compound; space group; system; theory; iridium isomer shift referenced to metallic iridium [mm/s]; quadrupolar splitting for Ir [mm/s]; electric field gradient Vzz at Ir [×10²¹ V/m²]; asymmetry parameter η of the Ir EFG tensor
CsLi6IrO6; #166; Ir-193 Mossbauer data; r2SCAN; -0.20; 4.33; 28.1; 0.05
NbCoIrZn; #216; Ir-193 Mossbauer data; r2SCAN; 1.14; -0.15; -0.97; 0.00
La4IrAu2; C2/m; 193Ir Mössbauer spectrum; r2SCAN; 3.64; 3.22; 20.6; 0.28